Calculated properties

According to r²SCAN, an O atom (bonded to 3 In; 3.28 Å from the defect) at an O vacancy (charge +2; the missing O was bonded to 3 In; nearest metals In at 2.1 Å, In at 2.1 Å, In at 2.7 Å, Zn at 3.0 Å and In at 3.8 Å) in amorphous In-Zn-O with In:Zn = 5:1 (remark: such values missed their lab check; a learned potential made the glass) has a NQCC C_Q for ¹⁷O of -4.07 MHz and an electric-field-gradient (EFG) asymmetry η of 0.74.

At the HSE06 on r²SCAN geometries level, an O atom (bonded to 2 In and 2 Zn; 3.16 Å from the defect) at an O vacancy (charge +2; the missing O was bonded to 2 In and 2 Zn; nearest metals In at 2.2 Å, Zn at 2.3 Å, Zn at 2.5 Å, In at 2.7 Å and Zn at 2.9 Å) in amorphous In-Zn oxide (In:Zn = 1:1) (remark: such values missed their lab check; a learned potential made the glass; includes a lasting rearrangement of the glass) shows a NQCC C_Q for ¹⁷O of -2.37 MHz.

At the r²SCAN+rVV10 with HSE06 band edges level, Re on Mg's site in MgZnSe2 (P-4m2) (an ordered alloy) (remark: such peaks were too low in GaN) shows an E_em (radiative e⁻ capture, initial charge +2) of 1.73 eV.

At the PBEsol level, a single Al atom adsorbed on the Ag(111) surface at a biaxial tensile strain of 1.5% (remark: the same calculation in r2SCAN+rVV10 missed its lab check on metal adatoms) shows a ΔE_ads from the free atom (negative = exothermic) of -2.905 eV.

At the level of a collision-limit estimate on ωB97M-V//PBE0-D3(BJ), the gas-phase reaction Ta(CF3)F4 → Ta(CF3)F3 + F (remark: not checked against measurements) shows an upper-bound log10 k(p→∞) at 200 °C, with k in s⁻¹ of -45.6, an upper-bound log10 k(p→∞) at 300 °C, with k in s⁻¹ of -34.6 and an upper-bound log10 k(p→∞) at 400 °C, with k in s⁻¹ of -27.0.

According to r²SCAN, H_i defect in amorphous Sn-Zn oxide, cation ratio Sn:Zn = 1:1 (hydroxyl form, q = 0, O bound to Sn/Zn at 2.15/2.15 Å, next-closest O to H 2.29 Å away) (remark: a learned potential made the glass) has a d_O-H of 0.969 angstrom and a net atomic charge of H from Bader analysis of 0.57 e.

At the r²SCAN-D4/SMD//B3LYP-D4 level, aqueous etching of the Si–O linkage of the cluster Si(OH)₃-OC₂H₅, a model of deposited SiO₂, by HF (associative pathway, 3 additional explicit waters, etchant concentration 1 mol/L) (remark: this method missed its lab check; in ωB97M-V/SMD it lies below a neighboring minimum, so is no barrier from that side) shows a Gibbs free energy of TS2 (2 H transfers) relative to the separated reactants at 25 °C of 33.9 kJ mol⁻¹.

At the LAK on r²SCAN geometries level, an O atom (bonded to 3 In; 3.71 Å from the defect) at interstitial H (charge +1; as a hydroxyl; nearest metals Zn at 2.4 Å, Ga at 2.5 Å, In at 2.6 Å, In at 2.8 Å and In at 2.9 Å) in amorphous phase of In-Ga-Zn-O with 4:1:1 cation stoichiometry (remark: such values missed their lab check; a learned potential made the glass) shows a NQCC C_Q for ¹⁷O of 4.73 MHz.

At the harmonic transition-state theory on RPBE//rev-vdW-DF2 level, H loss from SiH₃CH₃* to form SiH₂CH₃* and H* on the Si-terminated (112) facet of tetragonal-phase WSi₂ already carrying 14.5 Si adatoms per nm² (1.24 nm² surface supercell) (remark: the surface itself rearranges; the layer rearranges into a lower form than its reference; an adsorbed state may be short-lived; the search may have missed a lower arrangement of the layer) shows a log₁₀ of the forward rate constant k_f (s⁻¹) at 200 °C of 6.3, a log₁₀ of the forward rate constant k_f (s⁻¹) at 300 °C of 7.2 and a log₁₀ of the forward rate constant k_f (s⁻¹) at 400 °C of 7.8.

According to HSE06, an H-containing O vacancy near the interface of Al₂O₃ on an In-terminated InAs(001) surface (0.4 Å into the amorphous Al2O3 from interface 1, the upper cation-terminated (001) face of InAs against Al2O3) (remark: one site in one model; the passivant doesn't stay bonded at the defect; its depth differs with its charge) has an integrated spin density in charge state +3 of 0.00 μB, a closest-neighbor bond length of the H atom, to O, charge state +3 of 0.973 angstrom and an IAO-based partial atomic charge on H at total charge +3 of 0.41 e.

At the binary-encounter-Bethe (BEB) theory on G0W0 levels//ωB97X-D3(BJ) level, gaseous IrOBr2 (name: dibromooxoiridium) (remark: not checked against measurements) shows a total electron-impact ionization cross section at the peak of 15.4 Å² and an energy of the electron-impact ionisation cross-section maximum of 70 eV.

At the r²SCAN level, a Zn atom (bonded to 4 O; 3.17 Å from the defect) at an O vacancy (charge +2; the missing O was bonded to 2 In, 1 Ga and 1 Zn; nearest metals In at 1.9 Å, Ga at 2.0 Å, In at 2.6 Å, In at 2.9 Å and Zn at 3.2 Å) in amorphous phase of In-Ga-Zn-O with 3:1:2 cation stoichiometry (remark: not checked against measurements; a learned potential made the glass; includes a lasting rearrangement of the glass; without the cell's charged background, about 0.2 eV higher per unit of positive charge; with the core hole its sign may differ) shows a ΔE_B(Zn 1s, initial state) with respect to the pristine-film Zn average of -0.03 eV and a defect-induced initial-state shift in the Zn 1s binding energy of the same atom of 0.13 eV.

According to ωB97M-V//r²SCAN+rVV10, the reaction Hf* + 4 F* + 3 Hdmae(g) → Hf vacancy + HfF(dmae)3(g) + 3 HF(g) (dmae = 2-dimethylaminoethoxide) at a top Hf atom (originally bonded to 6 F; already out on the surface, 6.3 Å from its lattice site) on F-terminated m-HfO₂(1̄11) (18.3 F nm⁻²) (surface: rebuilt, cell area: 1.31 nm²) (remark: r2SCAN+rVV10 missed its lab check on which materials etch; the surface has many rebuilt forms, and lower ones may exist; the surface is metastable, as it has a lower form) has an overall reaction energy per removed atom of 2.28 eV.

At the optB88-vdW on rev-vdW-DF2 geometries level, an ordered monolayer of the carboxylic acid C11H5F17O2 (R-COOH → RCOO* + ½ H2, R = 1H,1H,2H,2H-perfluorodecyl) on unmodified iridium (111) (Γ = 2.24 molecules nm⁻², 1/cell) (remark: not checked against measurements; a thicker slab probably binds a little more strongly) shows a per-molecule reaction energy ΔE_r (from the uncoated surface and gaseous reactant, ΔE_r < 0 favorable) of -1.73 eV.

According to HSE06, nitrogen vacancy near the Si₃N₄/GaN(11̄00) interface (layer: amorphous Si₃N₄, distance from interface 2: 5.2 Å, bonded atoms: 3 Si) (remark: one site in one model; its rebonding leaves an atom further out short of a bond; this method missed its lab check) has an A_iso(29Si) of the atom with the highest spin population, q = +2 of -955.5 MHz.

According to r²SCAN on HSE06 geometries, a defect pair of substitutional Si on the As site and substitutional Si on the As site in cubic GaAs (charge -1, spin 1/2, about C2v symmetry, nucleus: Ga with 1 Si at 2.38 Å and 3 As at 2.46 to 2.48 Å, 2.38 Å from the atom with the most spin, mean of 4 alike) (remark: probably depends on the cell's size) has a spin density integrated over the atom's Voronoi cell of -0.001 electrons.